intermetallic PdAu (R$\bar{3}$m, No. 166), Pd-site Pt, biaxially strained by +1% in the (0001) plane ({111} in cubic notation), substituted fraction 1/16 by PET-OMat-S (machine-learned potential) -> substitution energy 0.19 eV
titanium tin selenide TiSnSe$_4$ (P2/m, No. 10), Se-site Bi (next to 1 Sn and 2 Ti), sublattice concentration 1/16 by PET-OMat-S (machine-learned potential) (remark: doubtful: it includes the strain energy of another functional's geometry) -> substitution energy -0.10 eV
Co2AlSi2 (P-3m1), Ga substituting for Al, 1 in 6 by PW91 (remark: doubtful: it includes the strain energy of another functional's geometry) -> substitution energy 0.72 eV
intermetallic Nb$_4$Co$_4$Sn$_3$Pb (P$\bar{4}$3m, No. 215), Sn-site Bi, sublattice concentration 1/6 by LDA (remark: doubtful: it includes the strain energy of another functional's geometry) -> substitution energy 1.32 eV